## ZnS cluster model Zn(OH)(H2O)2-SH in the intermediate state of its Zn–S bond-breaking reaction with HF in water, 3 further explicit waters, etchant at 1 mol/L, a path on which the metal first binds the new group; at this point: with the bond whole and a new group other than water on the metal
B3LYP-D4/C-PCM results
Zn–S(leaving group) distance: 2.261 angstrom
d(Zn–F) of the new bond: 1.962 angstrom
∠(new ligand–central atom–leaving group): 116 deg